hydroxylated monoclinic HfO2(-111), with 2.3 terminal OH and 2.3 bridging OH per nm², band of the antisymmetric Hf-O stretch of O bonded to three Hf (mixed with the antisymmetric Hf-O stretch of O bonded to two Hf; skeletal bend at Hf bonded to seven O; one mode per cell) at the reacting site after the step (O)2HfCl2* + H2O → (O)2HfCl(OH)* + HCl (earlier: HfCl4 binds at O-H and loses Cl as HCl, then the grafted group loses Cl as HCl to another O-H), 1.3 nm² cell; r²SCAN+rVV10 (remark: such values missed their lab check in r2SCAN+rVV10; the product may have lower forms); harmonic wavenumber 846 cm⁻¹; ω_harm (D in place of H) 839 cm⁻¹
an adatom of Si on free-standing monolayer 1T-SnS2; dielectric-dependent range-separated hybrid r²SCAN (remark: depends on the cell's size; at one charge the adatom has sunk in, nearly as a split interstitial; the same atoms are lower as another defect; such values missed their lab check); acceptor level (0/-) above Ev 3.16 eV; acceptor level (0/-) below Ec 0.42 eV; ε(0/-1) vs. vacuum -4.86 eV
the reaction PF2* → PF* + F* on Al-terminated NiAl(100); RPBE//rev-vdW-DF2 (remark: an adsorbate has partly split; further bonds break past the saddle); activation energy from the adsorbed reactant 0.01 eV
4H-silicon carbide, Ga_{Si}–H_{i} center, at the k site of Si, total magnetic moment 1 μ_B for q = -1 and 0 μ_B for q = -2; DD-r²SCAN (remark: one charge is never the lowest (negative U); the pair isn't bound at some charges; such barriers missed their lab check, and real ones can be far lower); classical barrier to electron trapping by the defect in charge state -1, from configuration-coordinate curves 0.29 eV; Eb (Marcus), electron capture, q = -1 0.34 eV; Marcus activation energy for hole capture by the defect in charge state -2 0.34 eV